Calculated properties

Mn₅Ti₆ZrSc₄P₈ in No. 35 / r²SCAN (remark: doubtful) / average distance between Mn and its 5 nearest neighbours: 2.582 Å